Calculations on Sr2NiF7 (P21/c, no. 14) with r²SCAN+U shifted to the HSE06 gap yield a photon energy hν at the 1 per micron onset of direct absorption of 3.34 eV, a theoretical absorption onset energy minus bandgap of 0.04 eV, a photon energy hν at the 10 per micron onset of direct absorption of 4.95 eV, an absorption coefficient at 589 nm from direct transitions of 0.00 per μm and a theoretical maximum power conversion efficiency of a 0.5 μm thick solar cell from direct absorption of 1.4 %.
With r²SCAN+U shifted to the HSE06 gap, we obtain for RbCr5O8 (C2/m, no. 12) a photon energy hν at the 1 per micron onset of direct absorption of 4.45 eV, a theoretical absorption onset energy minus bandgap of 0.23 eV, a photon energy hν at the 10 per micron onset of direct absorption of 4.78 eV, an absorption coefficient at 589 nm from direct transitions of 0.00 per μm and a theoretical maximum power conversion efficiency of a 0.5 μm thick solar cell from direct absorption of 0.0 %.
With r²SCAN+U shifted to the HSE06 gap, we obtain for LiMnF5 (Pmmn, no. 59) a photon energy hν at the 1 per micron onset of direct absorption of 4.48 eV, a theoretical absorption onset energy minus bandgap of 0.72 eV, a photon energy hν at the 10 per micron onset of direct absorption of 4.99 eV, an absorption coefficient at 589 nm from direct transitions of 0.00 per μm and a theoretical maximum power conversion efficiency of a 0.5 μm thick solar cell from direct absorption of 0.0 %.
Calculations on AgCu4(PO4)3 (C2/c, no. 15) with r²SCAN shifted to the HSE06 gap yield a photon energy hν at the 1 per micron onset of direct absorption of 3.14 eV, a theoretical absorption onset energy minus bandgap of 0.00 eV, a photon energy hν at the 10 per micron onset of direct absorption of 3.44 eV, an absorption coefficient at 589 nm from direct transitions of 0.00 per μm and a theoretical maximum power conversion efficiency of a 0.5 μm thick solar cell from direct absorption of 3.1 %.
Calculations on InGa2NpCl6 (R3, no. 146) with r²SCAN+rVV10 shifted to the HSE06 gap yield a photon energy hν at the 1 per micron onset of direct absorption of 3.42 eV, a theoretical absorption onset energy minus bandgap of 0.10 eV, a photon energy hν at the 10 per micron onset of direct absorption of 4.52 eV, an absorption coefficient at 589 nm from direct transitions of 0.00 per μm and a theoretical maximum power conversion efficiency of a 0.5 μm thick solar cell from direct absorption of 0.9 %.
With r²SCAN+rVV10 shifted to the HSE06 gap, we obtain for C5H4O3 (P21/c) a photon energy hν at the 1 per micron onset of direct absorption of 4.64 eV, a theoretical absorption onset energy minus bandgap of 0.05 eV, a photon energy hν at the 10 per micron onset of direct absorption of 4.68 eV, an absorption coefficient at 589 nm from direct transitions of 0.00 per μm and a theoretical maximum power conversion efficiency of a 0.5 μm thick solar cell from direct absorption of 0.0 %.
With r²SCAN+U shifted to the HSE06 gap, we obtain for Ba4Mn3PuO12 (C2/m, no. 12) a photon energy hν at the 1 per micron onset of direct absorption of 2.89 eV, a theoretical absorption onset energy minus bandgap of 0.12 eV, a photon energy hν at the 10 per micron onset of direct absorption of 3.02 eV, an absorption coefficient at 589 nm from direct transitions of 0.00 per μm and a theoretical maximum power conversion efficiency of a 0.5 μm thick solar cell from direct absorption of 6.1 %.
Calculations on RaPtCm2O5 (P4/mbm) with r²SCAN shifted to the HSE06 gap yield a photon energy hν at the 1 per micron onset of direct absorption of 4.06 eV, a theoretical absorption onset energy minus bandgap of 0.05 eV, a photon energy hν at the 10 per micron onset of direct absorption of 4.14 eV, an absorption coefficient at 589 nm from direct transitions of 0.00 per μm and a theoretical maximum power conversion efficiency of a 0.5 μm thick solar cell from direct absorption of 0.0 %.
With r²SCAN+rVV10 shifted to the HSE06 gap, we obtain for K3Y2ScS6 (C2/m) a photon energy hν at the 1 per micron onset of direct absorption of 3.91 eV, a theoretical absorption onset energy minus bandgap of 0.80 eV, a photon energy hν at the 10 per micron onset of direct absorption of 3.98 eV, an absorption coefficient at 589 nm from direct transitions of 0.00 per μm and a theoretical maximum power conversion efficiency of a 0.5 μm thick solar cell from direct absorption of 0.1 %.
With r²SCAN shifted to the HSE06 gap, we obtain for CaHf7O15 (P1, no. 1) a photon energy hν at the 1 per micron onset of direct absorption of 6.02 eV, a theoretical absorption onset energy minus bandgap of 0.18 eV, a photon energy hν at the 10 per micron onset of direct absorption of 6.48 eV, an absorption coefficient at 589 nm from direct transitions of 0.00 per μm and a theoretical maximum power conversion efficiency of a 0.5 μm thick solar cell from direct absorption of 0.0 %.
Calculations on C17H13NO4Ti (P21) with r²SCAN+rVV10 shifted to the HSE06 gap yield a photon energy hν at the 1 per micron onset of direct absorption of 3.61 eV, a theoretical absorption onset energy minus bandgap of 0.00 eV, a photon energy hν at the 10 per micron onset of direct absorption of 3.67 eV, an absorption coefficient at 589 nm from direct transitions of 0.00 per μm and a theoretical maximum power conversion efficiency of a 0.5 μm thick solar cell from direct absorption of 0.9 %.
Calculations on Ca3Ta2O8 (I41/a) with r²SCAN shifted to the HSE06 gap yield a photon energy hν at the 1 per micron onset of direct absorption of 5.94 eV, a theoretical absorption onset energy minus bandgap of 0.08 eV, a photon energy hν at the 10 per micron onset of direct absorption of 6.21 eV, an absorption coefficient at 589 nm from direct transitions of 0.00 per μm and a theoretical maximum power conversion efficiency of a 0.5 μm thick solar cell from direct absorption of 0.0 %.
With r²SCAN shifted to the HSE06 gap, we obtain for β-KSiH3 (Pnma) a photon energy hν at the 1 per micron onset of direct absorption of 3.29 eV, a theoretical absorption onset energy minus bandgap of 0.06 eV, a photon energy hν at the 10 per micron onset of direct absorption of 3.45 eV, an absorption coefficient at 589 nm from direct transitions of 0.00 per μm and a theoretical maximum power conversion efficiency of a 0.5 μm thick solar cell from direct absorption of 2.3 %.
With r²SCAN+rVV10 shifted to the HSE06 gap, we obtain for C14H8Br2 (C2/c, no. 15) a photon energy hν at the 1 per micron onset of direct absorption of 3.61 eV, a theoretical absorption onset energy minus bandgap of 0.05 eV, a photon energy hν at the 10 per micron onset of direct absorption of 3.66 eV, an absorption coefficient at 589 nm from direct transitions of 0.00 per μm and a theoretical maximum power conversion efficiency of a 0.5 μm thick solar cell from direct absorption of 0.8 %.
With r²SCAN shifted to the HSE06 gap, we obtain for TlAgMoO4 (P21/m, no. 11) a photon energy hν at the 1 per micron onset of direct absorption of 3.65 eV, a theoretical absorption onset energy minus bandgap of 0.06 eV, a photon energy hν at the 10 per micron onset of direct absorption of 4.17 eV, an absorption coefficient at 589 nm from direct transitions of 0.00 per μm and a theoretical maximum power conversion efficiency of a 0.5 μm thick solar cell from direct absorption of 0.7 %.
With r²SCAN+rVV10 shifted to the HSE06 gap, we obtain for C10H20O7 (P-1) a photon energy hν at the 1 per micron onset of direct absorption of 7.20 eV, a theoretical absorption onset energy minus bandgap of 0.37 eV, a photon energy hν at the 10 per micron onset of direct absorption of 8.23 eV, an absorption coefficient at 589 nm from direct transitions of 0.00 per μm and a theoretical maximum power conversion efficiency of a 0.5 μm thick solar cell from direct absorption of 0.0 %.